DFT results

| formula | system | theory | remark | defect formation energy of the vacancy (chemical potential from N2 at 0 K, no correction applied) [eV] |
|---|---|---|---|---|
| parallel-plate capacitor of wurtzite-type Al0.67Sc0.33N(0001) with both Pt(111) plates grounded | 8 cation planes thick, ordered alloy with zigzag chains of the rarer cation, fcc Pt strained to fit the film, abrupt single-domain model, polarized from bottom to top, with one N vacancy in the layer of cation plane 3 from the bottom, one per 55 Å², neutral cell | PBEsol with a finer k-mesh on r2SCAN+rVV10 geometries | not checked against measurements | 3.52 |